Ba11Ga9C60 (space group Cm)
functional: r²SCAN+rVV10
percentage area of the main crystallographic form in the equilibrium habit: 83 %
area-averaged γ of the equilibrium crystal shape (ECS): 0.59 J/m²

CsTeO2F (space group No. 8)
functional: HSE06
calculated electronic band gap: 3.25 eV

CsNa2CuAg2Sb2 (space group No. 12)
functional: r²SCAN+rVV10
density: 5.09 g/cm^3
formation energy with respect to competing phases: 40 meV per atom
atomisation energy per atom: 2.71 eV/atom

B3ON2F (space group No. 62)
functional: r²SCAN+D4
compression modulus: 58 GPa